gas-phase reaction W(CH3)6 + HI → W(CH3)5I + CH4 by transition-state theory with Eckart tunneling on ωB97M-V//ωB97X-D3(BJ) (remark: this method missed its lab check on rates) → log₁₀ of the rate coefficient in cm³ molecule⁻¹ s⁻¹ at 100 °C in the high-pressure limit -20.3, log₁₀ of the rate coefficient in cm³ molecule⁻¹ s⁻¹ at 200 °C in the high-pressure limit -19.0, log₁₀ of the rate coefficient in cm³ molecule⁻¹ s⁻¹ at 300 °C in the high-pressure limit -18.2, log₁₀ of the rate coefficient in cm³ molecule⁻¹ s⁻¹ at 400 °C in the high-pressure limit -17.6
the gas-phase ligand exchange TaCp(CO)4 + AlH3 → TaH(CO)4 + AlH2Cp by transition-state theory with Eckart tunneling on PW6B95-D3(BJ)//ωB97X-D3(BJ) (remark: not checked against measurements; in ωB97M-V at 300 °C it's limited by the products' separation, so only an upper bound) → log₁₀ of the rate coefficient in cm³ molecule⁻¹ s⁻¹ at 100 °C in the high-pressure limit -39.4, log₁₀ of the rate coefficient in cm³ molecule⁻¹ s⁻¹ at 200 °C in the high-pressure limit -32.5, log₁₀ of the rate coefficient in cm³ molecule⁻¹ s⁻¹ at 300 °C in the high-pressure limit -28.0, log₁₀ of the rate coefficient in cm³ molecule⁻¹ s⁻¹ at 400 °C in the high-pressure limit -24.8
the gas-phase protolysis AlH(CH3)2 + CH3SH → AlH(CH3S)(CH3) + CH4 by transition-state theory with Eckart tunneling on CCSD(T)//ωB97X-D3(BJ) (remark: the same calculation in ωB97M-V missed its lab check on rates) → log₁₀ of the rate coefficient in cm³ molecule⁻¹ s⁻¹ at 100 °C in the high-pressure limit -17.4, log₁₀ of the rate coefficient in cm³ molecule⁻¹ s⁻¹ at 200 °C in the high-pressure limit -16.8, log₁₀ of the rate coefficient in cm³ molecule⁻¹ s⁻¹ at 300 °C in the high-pressure limit -16.4, log₁₀ of the rate coefficient in cm³ molecule⁻¹ s⁻¹ at 400 °C in the high-pressure limit -16.0
the gas-phase insertion SiCl(CH3)3 + SiHCl → CH3Si(CH3)2SiHCl2 by transition-state theory with Eckart tunneling on CCSD(T)//ωB97X-D3(BJ) (remark: the same calculation in ωB97M-V missed its lab check on rates; may be far slower at low pressure) → log₁₀ of the rate coefficient in cm³ molecule⁻¹ s⁻¹ at 100 °C in the high-pressure limit -18.6, log₁₀ of the rate coefficient in cm³ molecule⁻¹ s⁻¹ at 200 °C in the high-pressure limit -17.8, log₁₀ of the rate coefficient in cm³ molecule⁻¹ s⁻¹ at 300 °C in the high-pressure limit -17.2, log₁₀ of the rate coefficient in cm³ molecule⁻¹ s⁻¹ at 400 °C in the high-pressure limit -16.8